Computed values

[PBEsol] Re2ZnAl [P4/mmm]: E_f = 0.25 eV atom⁻¹
[LDA] HgSO₄ [F4̄3m, #216] (remark: doubtful: it includes the strain energy of another functional's geometry): E_f = -1.13 eV atom⁻¹ [measured: HgSO4 (Pmn21): formation enthalpy = -707.5 kJ/mol (298 K)]
[LDA] MgZnSe₂ (magnesium zinc selenide) [P3m1, #156] (remark: doubtful: it includes the strain energy of another functional's geometry): E_f = -0.93 eV atom⁻¹
[r2SCAN+D3(BJ)] HgI [P63mc]: E_f = -0.16 eV atom⁻¹ [measured: Hg2I2 (I4/mmm): formation enthalpy = -28.91 kcal/mol (298 K)]